Computed values

TiNiPt2 [P4/mmm, tetragonal] | r2SCAN | density: 14.83 g/cm³ | energy above competing phases: -17 meV/atom | cohesive energy: 6.00 eV/atom | states at Fermi level: 0.15 per eV per atom